First-principles data

Pb₇S₄Se₃ (space group No. 160) was studied in RPBE, where its formation energy from the elements equals -0.51 eV/atom.
HfMo₂N₃ (space group No. 12) (C2/m chemical order, 33% hetero-pairs) was studied in PBE (remark: doubtful: it includes the strain energy of another functional's geometry), where its formation energy from the elements equals -0.79 eV/atom.
Within PET-OMat-S (machine-learned potential), TiCoCuNi (space group No. 99) is found to have a formation energy from the elements of -0.14 eV/atom.
BiSbSe4 (space group Cmmm) was studied in PW91 (remark: doubtful: it includes the strain energy of another functional's geometry), where its formation energy from the elements equals 0.02 eV/atom.